We ran phonons at Γ and the response to a field (r2SCAN) on Th3PN3 (R-3) and found that its AMSET input static dielectric constant ε0 is 22.8 and its effective polar-mode energy Epo is 55 meV.

When CdSiN2 (Pna21) is calculated with phonons at Γ and the response to a field (r2SCAN), the AMSET input static dielectric constant ε0 is 10.7 and the effective polar-mode energy Epo is 72 meV.

When MgZnTeS (R3m) is calculated with phonons at Γ and the response to a field (r2SCAN+rVV10), the AMSET input static dielectric constant ε0 is 8.3 and the effective polar-mode energy Epo is 38 meV.

When chalcopyrite BeGeAs2 is calculated with phonons at Γ and the response to a field (r2SCAN+rVV10), the AMSET input static dielectric constant ε0 is 12.1 and the effective polar-mode energy Epo is 34 meV.

We ran phonons at Γ and the response to a field (r2SCAN) on Cd5Te4S (R3m) and found that its AMSET input static dielectric constant ε0 is 11.0 and its effective polar-mode energy Epo is 22 meV.

When tetradymite-type Sb2Te2S (temperature: 600, bands: hse06, carriers: electrons, doping: 19) is calculated with phonons at Γ and the response to a field (r2SCAN), the AMSET input static dielectric constant ε0 is 106.0 and the effective polar-mode energy Epo is 23 meV.

When AgCdGaTe3 (Cc) (temperature: 600, bands: hse06, carriers: electrons, doping: 19) is calculated with phonons at Γ and the response to a field (r2SCAN+rVV10), the AMSET input static dielectric constant ε0 is 11.9 and the effective polar-mode energy Epo is 20 meV.

When Cu2ZnSiTeS3 (Cm) is calculated with phonons at Γ and the response to a field (r2SCAN), the AMSET input static dielectric constant ε0 is 10.2 and the effective polar-mode energy Epo is 34 meV.

We ran phonons at Γ and the response to a field (r2SCAN) on Bi3AsSe3 (P21/m) and found that its AMSET input static dielectric constant ε0 is 103.7 and its effective polar-mode energy Epo is 17 meV.

When As2Te2Se (R-3m) is calculated with phonons at Γ and the response to a field (r2SCAN+D4), the AMSET input static dielectric constant ε0 is 223.7 and the effective polar-mode energy Epo is 22 meV.

We ran phonons at Γ and the response to a field (r2SCAN+rVV10) on Cu2CdGeTe2S2 (C2) and found that its AMSET input static dielectric constant ε0 is 13.8 and its effective polar-mode energy Epo is 24 meV.

We ran phonons at Γ and the response to a field (r2SCAN+rVV10) on InGeTe3 (P-31m) and found that its AMSET input static dielectric constant ε0 is 18.1 and its effective polar-mode energy Epo is 16 meV.

When ZnInPS (R3m) is calculated with phonons at Γ and the response to a field (r2SCAN+rVV10), the AMSET input static dielectric constant ε0 is 10.9 and the effective polar-mode energy Epo is 38 meV.

When Cu2BeSnTe4 (I-4) is calculated with phonons at Γ and the response to a field (r2SCAN+rVV10), the AMSET input static dielectric constant ε0 is 14.7 and the effective polar-mode energy Epo is 23 meV.

We ran phonons at Γ and the response to a field (r2SCAN) on pseudowollastonite-type strontium germanate (C2/c) and found that its AMSET input static dielectric constant ε0 is 8.0 and its effective polar-mode energy Epo is 47 meV.

When SnGe2O6 (P42/mnm) (temperature: 900, bands: hse06, carriers: holes, doping: 19) is calculated with phonons at Γ and the response to a field (r2SCAN), the AMSET input static dielectric constant ε0 is 13.1 and the effective polar-mode energy Epo is 80 meV.